First-principles data

OsRe (Pnma) by r2SCAN → formation energy -0.10 eV/atom
BiAuAs6P8 (Pnma) by r2SCAN → formation energy -0.02 eV/atom
ReRbO3 (Pm-3m) by r2SCAN → formation energy -1.77 eV/atom
Cu4CsSe3 (P4/mmm) by r2SCAN → formation energy -0.46 eV/atom
Ca3N2 (C2/m) by r2SCAN → formation energy -0.91 eV/atom; vs lab value: Ca3N2 (Ia-3): formation enthalpy -455.6 kJ/mol
NbS2Cl2 (Cmce) by r2SCAN+rVV10 → formation energy -1.28 eV/atom
ZnPd5Se (P4/mmm) by r2SCAN → formation energy -0.34 eV/atom
Y3Ge3Si2 (P-62m) by r2SCAN → formation energy -0.75 eV/atom